| formula | symmetry | system | theory | remark | surface energy σ [J m⁻²] |
|---|---|---|---|---|---|
| SiC2 | P-3m1 | (11-20) surface, 4.4 Å film | Tersoff (force field) | - | 1.70 |
| triclinic Cu$_{2}$Al$_{5}$ | P$\bar{1}$ | (010) slab, 11.3 Å film | EAM (force field) | doubtful | 1.25 |
| hexagonal LaNiSnH$_{2}$ | P6$_{3}$/mmc | (11$\bar{2}$0) slab, 6.7 Å film | MACE-MPA-0 (machine-learned potential) | - | 1.08 |
| hexagonal RuNiAl$_{6}$ | P$\bar{6}$m2 | (11$\bar{2}$0) slab, 8.4 Å film | PBE | doubtful: it includes the strain energy of another functional's geometry | 1.16 |